DFT results

Sr12Al14O33 [I-4]; PBE0; calculated minimum vertical gap between the valence and conduction bands: 3.65 eV; calculated fundamental gap including spin–orbit effects: 3.64 eV; volumetric mass density: 3.48 g/cm3; E_hull (compound itself excluded from the hull): 11 meV/atom
Zn3TeO6 [C2/c]; DFT-HSE06; calculated minimum vertical gap between the valence and conduction bands: 3.32 eV
MgAl₂Se₄ [R3̄m]; DFT-HSE06; calculated minimum vertical gap between the valence and conduction bands: 2.09 eV
In₆WO₁₂ [R3̄]; r²SCANh; calculated minimum vertical gap between the valence and conduction bands: 3.64 eV; calculated fundamental gap including spin–orbit effects: 3.63 eV; volumetric mass density: 7.63 g/cm3; E_hull (compound itself excluded from the hull): 8 meV/atom
CaIn2O4 [Pnma]; DFT-HSE06; calculated minimum vertical gap between the valence and conduction bands: 3.53 eV; vs lab value: band gap = 3.2 eV (powder, approximate, RuO2-loaded photocatalyst)
Be2TeSe [I-42d]; DFT-HSE06; calculated minimum vertical gap between the valence and conduction bands: 2.93 eV
kyawthuite (bismuth antimonate); DFT-HSE06; calculated minimum vertical gap between the valence and conduction bands: 4.39 eV; calculated fundamental gap including spin–orbit effects: 4.06 eV; volumetric mass density: 8.25 g/cm3; E_hull (compound itself excluded from the hull): -67 meV/atom
Bi₂In₄S₉ [P3̄c1]; DFT-HSE06; calculated minimum vertical gap between the valence and conduction bands: 2.18 eV; volumetric mass density: 5.41 g/cm3; E_hull (compound itself excluded from the hull): 62 meV/atom
Ti₂VO₅ [C2/c]; DFT-HSE06; calculated minimum vertical gap between the valence and conduction bands: 0.97 eV
CuMgInTe₃ [Cm]; DFT-HSE06; calculated minimum vertical gap between the valence and conduction bands: 1.42 eV; calculated fundamental gap including spin–orbit effects: 1.23 eV
Ag2MgMnO4 [P2/c]; DFT-HSE06; calculated minimum vertical gap between the valence and conduction bands: 2.61 eV
lithium metasilicate [Cmc2₁]; PBE0; calculated minimum vertical gap between the valence and conduction bands: 8.24 eV; volumetric mass density: 2.54 g/cm3; E_hull (compound itself excluded from the hull): -38 meV/atom; vs lab value: density = 2530 kg/m³ (298 K, theoretical density)
NaCl-type barium monoxide; DFT-HSE06; calculated minimum vertical gap between the valence and conduction bands: 3.30 eV; volumetric mass density: 6.02 g/cm3; E_hull (compound itself excluded from the hull): -498 meV/atom; vs lab value: smallest direct gap = 3.98 eV (NaCl type, single crystal, 2 K, direct gap at X point), density = 5.992 g/cm³
ordered Hg₀.₂₅Cd₀.₇₅S [P4̄3m]; DFT-HSE06; calculated minimum vertical gap between the valence and conduction bands: 1.63 eV; calculated fundamental gap including spin–orbit effects: 1.61 eV; volumetric mass density: 5.40 g/cm3; E_hull (compound itself excluded from the hull): 3 meV/atom
stannite Cu₂CdSiTe₄; HSEsol; calculated minimum vertical gap between the valence and conduction bands: 1.34 eV; calculated fundamental gap including spin–orbit effects: 1.10 eV; volumetric mass density: 5.93 g/cm3; E_hull (compound itself excluded from the hull): -13 meV/atom; vs lab value: density = 5.86 g/cm³ (stannite, 300 K, X-ray)
CaMn₄O₈ [P2₁/c]; DFT-HSE06; calculated minimum vertical gap between the valence and conduction bands: 2.90 eV; volumetric mass density: 4.54 g/cm3; E_hull (compound itself excluded from the hull): -8 meV/atom